{"compound": "Ti5Se4", "space_group": "#87", "method": "SevenNet-l3i5 (machine-learned potential)", "ΔE_f [eV/atom]": -1.09}
{"compound": "KBiF6 (potassium hexafluorobismuthate)", "space_group": "#148", "method": "PBEsol", "ΔE_f [eV/atom]": -2.21}
{"compound": "Hg2Mg2S3Te", "space_group": "#8", "method": "SCAN", "remark": "doubtful: it includes the strain energy of another functional's geometry", "ΔE_f [eV/atom]": -0.80}
{"compound": "Ba2CoNiSb2", "space_group": "P-6m2", "method": "PBEsol", "ΔE_f [eV/atom]": -0.48}
{"compound": "La2AgSi2", "space_group": "#12", "method": "PBEsol", "ΔE_f [eV/atom]": -0.65}
{"compound": "Y2O3 (yttria)", "space_group": "#167", "method": "SevenNet-0 (machine-learned potential)", "ΔE_f [eV/atom]": -3.54, "experiment": "Y2O3 (C): formation enthalpy -1905.3 kJ/mol, or -3.9494 eV/atom (298 K)"}
{"compound": "Ba2Ti13O22", "space_group": "Cmce", "method": "r2SCAN+rVV10", "ΔE_f [eV/atom]": -3.31}
{"compound": "U2RhCd8", "space_group": "#123", "method": "HSE06", "remark": "doubtful: it includes the strain energy of another functional's geometry", "ΔE_f [eV/atom]": 0.14}